First-principles data

With transition-state theory on rev-vdW-DF2//r²SCAN+rVV10, we obtain for the reaction O-H* + SiH2(NEt2)2 → O-SiH2(NEt2)* + HNEt2 (first ligand exchange) on hydroxylated ZrO₂ (monoclinic) (1̄11), 4.5 bridging OH/nm^2 (surface cell area 1.33 nm²) (remark: r2SCAN+rVV10 missed its lab check on barriers; a higher saddle may lie on the way; the products lie above the transition state) a common logarithm of the rate constant in s⁻¹ for the adsorbed reactant to cross the barrier at 100 °C of 9.7, a common logarithm of the rate constant in s⁻¹ for the adsorbed reactant to cross the barrier at 200 °C of 10.3, a common logarithm of the rate constant in s⁻¹ for the adsorbed reactant to cross the barrier at 300 °C of 10.8 and a common logarithm of the rate constant in s⁻¹ for the adsorbed reactant to cross the barrier at 400 °C of 11.1.

Calculations on Ti substituting for Zn at the 180° domain wall on (213̄0) in wurtzite ZnO (IDB* wall with one kink per 2.5 unit cells, moving by kink propagation, q = +2, wall area per defect 89 Å²) with HSE06 on r²SCAN+rVV10 geometries (remark: not checked against measurements) yield an Eb of the pristine domain wall (same wall area) of 0.486 eV.

With ωB97X-D3(BJ), we obtain for gaseous SnHBr (name: bromohydridotin) a R_Sn–H of 1.765 Å, a R_Sn–Br of 2.498 Å and an angle subtended at Sn by Br and H of 93 °.

Calculations on the Zr self-interstitial in cubic zirconium trialuminide (Al₃Zr) in No. 221 (lowest-energy non-dumbbell interstitial found, in an open site) with DFT-r2SCAN yield a relaxation volume in a 108-site supercell of 33.4 Å³.

Calculations on Te substitutional at the Mo site of freestanding single-layer 2H-MoTe₂ with DFT-HSE06 yield a highest thermodynamically stable charge state of 1 e and a minimum stable defect charge q_min of -1 e.

Calculations on bis(tert-butylimido)bis(dimethylamido)molybdenum adsorbed on a full inhibitor layer of acetylacetone (enol) (bound by Hacac → C5H7O2* + ½ H2; 2.7 per nm²), less one molecule per cell, on bare W(110) (1.48 nm² cell) with r²SCAN+rVV10 (remark: the inhibitors move aside, over an unknown barrier) yield a shortest distance from the molecule's Mo to the surface's W of 2.99 Å, a shortest distance from the molecule's N to the surface's W of 1.98 Å, a height of the precursor's Mo relative to the undisturbed layer's topmost non-H atom of -0.3 Å and a Bader net charge of the adsorbate of -0.56 e.

With r²SCAN+rVV10, we obtain for the etch step (*Si)2(*SiH)SiF + HF(g) + H2O(g) → (*Si)2SiF2 + *SiH2 + H2O(g) (HF breaking the Si-Si dimer bond, with H2O as the proton's relay; doped with As; As in place of a subsurface Si, two bonds from the site) on H-terminated Si(100)-(2×1) (one H per dimer atom) (1.18 nm² supercell) (remark: not checked against measurements; a state is metallic, and so sensitive to the k-mesh) a total adsorption energy of the two co-adsorbed reactants (negative for exothermic adsorption) of -0.85 eV.

Calculations on zirconium antisite on the silicon site paired with silicon interstitial in orthorhombic zirconium monosilicide (ZrSi) in No. 63 (most stable of the geometries considered) with PBEsol + dilute-defect thermodynamics with r²SCAN vibrations (remark: not checked against measurements) yield a log₁₀ of the thermal-equilibrium defect concentration per lattice site at 400 °C at exact stoichiometry of -55.6, a log10 of the equilibrium defect concentration per lattice site at 400 °C with 0.2 at.% excess Si of -64.3 and a log10 of the equilibrium defect concentration per lattice site at 400 °C with 0.2 at.% excess Zr of -40.2.

Calculations on the reaction GeH₃(NCO)(g) + e⁻ → GeH₃(g) + NCO⁺(g) + 2e⁻ with r²SCAN-D4//ωB97X-D3(BJ) (remark: not checked against measurements) yield a thermochemical threshold Eth(0 K) of 15.72 eV.

With r²SCAN-D4//ωB97X-D3(BJ), we obtain for the gas-phase ion-pair formation e⁻ + AlCl(NEt2) → Al(NEt2)⁺ + Cl⁻ + e⁻ (remark: not checked against measurements) a thermochemical threshold Eth(0 K) of 7.42 eV.

Calculations on the gas-phase reaction W(NMe2)6 + NH3 → W(NH2)(NMe2)5 + HNMe2 with r²SCAN-D4//PBE0-D3(BJ) (remark: not checked against measurements) yield a ΔH_rxn at 298 K of 16.0 kJ mol⁻¹.

With DFT-r2SCAN, we obtain for wurtzite-type Zn₀.₆₇Mg₀.₃₃O containing 4.17 at.% substitutional sulfur on an anion basis (cell and ions relaxed to zero stress, single Zn₃₂Mg₁₆O₄₆S₂ SQS cell) (remark: the same calculation in r2SCAN+rVV10 missed its lab check) an ε∞ perpendicular to c of 3.73 and an electronic dielectric constant along [0001] of 3.80.

Calculations on the reaction MoOCl4* + Al* → MoOCl3* + AlCl* on Mo(110) with rev-vdW-DF2 (remark: this method missed its lab check; the barrier may be too low, as DFT didn't follow the whole path; no saddle was found on the path) yield a proposed-path barrier height with the reactants adsorbed far apart as the zero of energy of 0.05 eV.

With PBEsol on rescaled r²SCAN geometries, we obtain for the substitutional-interstitial Cl-N pair (Cl on the Cu site) in cubic copper (Cu) in No. 225 (supercell of 108 sites, d_pair = 3.25 Å, no host neighbors in common, CN(N–Cu) = 6) (remark: not checked against measurements) an Eb (positive if bound) of 0.273 eV.

Calculations on an O atom (neighbours Zn at 1.94 Å (which has 4 O), Zn at 2.01 Å (5 O), Zn at 2.04 Å (4 O), In at 2.05 Å (4 O)) in a-In–Ga–Zn–O with cation ratio In:Ga:Zn = 5:1:6 (quenched sample no. 4, free of defects, convolved with a 1 eV broadening function, energies calibrated on the observed peak of ZnO) with LAK with a full core hole on r²SCAN geometries (remark: not checked against measurements; a learned potential made the glass) yield an O K-edge absorption cross section at the 1st of 3 peaks of 1.16 Mb, an O K-edge absorption cross section at the 2nd of 3 peaks of 0.56 Mb and an O K-edge NEXAFS cross section at the 3rd of 3 maxima of 0.41 Mb.

With r²SCAN+rVV10, we obtain for HfCp(NMe2)3 adsorbed on α-cristobalite SiO2(101) with 4.9 single silanols per nm² (non-dissociative adsorption, θ = 0.61 nm⁻²) an adsorbate charge state from Bader charge analysis (net charge, electron gain negative) of 0.15 e and a vacuum level shift ΔE_vac due to adsorption of -0.93 eV.